First-principles data

Crystal & Symmetry & Theory & Remark & Maximum zone-center phonon frequency (no LO-TO splitting) [cm⁻¹] & experimental value \\
\hline
Zn5S4Te & I-4m2 & Stillinger-Weber (force field) & without LO-TO splitting & 457 & - \\
Ti3WCN & Imm2 & PET-OMat-S (machine-learned potential) & without LO-TO splitting & 682 & - \\
Ru2IrAg & Pmmm & PET-OMAD-S (machine-learned potential) & without LO-TO splitting & 222 & - \\
ordered Ga$_{0.6}$Al$_{0.4}$As$_{0.2}$Sb$_{0.8}$ & Imm2, No. 44 & DFT (PBEsol) & without LO-TO splitting & 340 & - \\
C & R$\bar{3}$m, No. 166 & rev-vdW-DF2 & without LO-TO splitting & 1568 & C (diamond, Fd-3m): highest zone-centre phonon = 1332 cm⁻¹ (single crystal, T2g, Raman) \\
Hg2SSe & P3m1 & DFT (PBEsol) & without LO-TO splitting & 243 & - \\
TiNiGeSi & Pmn2$_{1}$, No. 31 & MACE-MPA-0 (machine-learned potential) & without LO-TO splitting & 294 & - \\
CuInSSe & Cc, No. 9 & MACE-MPA-0+D3(BJ) (machine-learned potential) & without LO-TO splitting & 306 & - \\
Pt$_{2}$CuAl$_{6}$ & I4/mmm, No. 139 & DFT (PBE) & without LO-TO splitting & 302 & - \\
ordered In$_{0.4}$Ga$_{0.4}$Al$_{0.2}$As & R3m, No. 160 & DFT (PBE) & without LO-TO splitting & 351 & - \\
MgCdZnO$_{3}$ & Imm2, No. 44 & DFT (PBEsol) & without LO-TO splitting & 548 & - \\
KCo$_{2}$SbAs & I4mm, No. 107 & DFT (PBEsol) & without LO-TO splitting & 317 & - \\
FePdSi$_{2}$ & P2$_{1}$, No. 4 & MACE-MPA-0 (machine-learned potential) & without LO-TO splitting & 375 & - \\
ZnSiO3 & C2/m & rigid-ion Morse (force field) & doubtful: it relaxed to a cell whose proportions differ from the given one's by over 8%; without LO-TO splitting & 967 & - \\
Cd4HgTe5 & Imm2 & DFT (PBEsol) & without LO-TO splitting & 154 & - \\
MoSiO$_{4}$ & Cmmm, No. 65 & PET-OMAD-S (machine-learned potential) & without LO-TO splitting & 863 & - \\
ordered SnSi$_{1.5}$Ge$_{0.5}$C$_{2}$ & R3m, No. 160 & DFT (PBEsol) & without LO-TO splitting & 816 & - \\
YSc$_{5}$N$_{6}$ & Cmmm, No. 65 & PET-MAD-S 1.6 (machine-learned potential) & without LO-TO splitting & 592 & - \\
TiVSi$_{4}$ & Amm2, No. 38 & PET-OMAD-S (machine-learned potential) & without LO-TO splitting & 470 & - \\
ordered W$_{0.5}$Mo$_{0.5}$GeSi & Cm, No. 8 & PET-OMat-S (machine-learned potential) & without LO-TO splitting & 351 & - \\
Ta2Nb3N5 & C2 & PET-OMat-S (machine-learned potential) & without LO-TO splitting & 588 & - \\
LiAg$_{3}$Br$_{4}$ & C2/m, No. 12 & PET-MAD-S 1.6 (machine-learned potential) & without LO-TO splitting & 223 & - \\
HfTiCSi & Pmn2$_{1}$, No. 31 & DFT (PBEsol) & without LO-TO splitting & 582 & - \\
TiWAsP & Imm2, No. 44 & PET-OMAD-S (machine-learned potential) & without LO-TO splitting & 402 & - \\